Calculated properties

* aqueous conversion of [Mg(NH2OH)(OH)(H2O)4]⁺ (octahedral, singlet, ligand bound by 1 amine N, protonated at O on N) to [Mg(NH2OH)(OH)(H2O)3]⁺ (trigonal bipyramidal, singlet, ligand bound by 1 amine N, protonated at O on N), balanced by liquid water; ligand, in any protonation state: hydroxylamine: LC-ωPBE-D3(BJ)/SMD//B3LYP-D4 with no outer waters (remark: not checked against measurements) ΔG°(25 °C) 16.9 kJ mol⁻¹
* aqueous conversion of [Zn(OH)3(H2O)]⁻ (distorted tetrahedral, singlet) to [Zn(OH)3]⁻ (trigonal planar, singlet), balanced by liquid water: r²SCAN-D4/SMD//B3LYP-D4 with no outer waters (remark: not checked against measurements) ΔG°(25 °C) 7.7 kJ mol⁻¹
* aqueous conversion of [Co(OH)(H2O)5]²⁺ (octahedral, singlet) to [Co(OH)(H2O)5]²⁺ (octahedral, quintet): ωB97M-V/SMD//B3LYP-D4 with 12 explicit outer waters and a learned potential's vibrations (remark: not checked against measurements; unsure by about 10 kJ/mol) ΔG°(25 °C) 37.0 kJ mol⁻¹
* aqueous conversion of [Cu(C4H3O6)(H2O)3]⁻ (square pyramidal, doublet, ligand bound by 1 alcohol O and 1 carboxyl O, protonated at alcohol O) to [Cu(C4H3O6)(H2O)3]⁻ (trigonal bipyramidal, doublet, ligand bound by 1 alcohol O and 1 carboxyl O, protonated at alcohol O), ligand, in any protonation state: L-tartrate: ωB97M-V/SMD//B3LYP-D4 with 12 explicit outer waters and a learned potential's vibrations (remark: not checked against measurements; unsure by about 10 kJ/mol) ΔG°(25 °C) 7.0 kJ mol⁻¹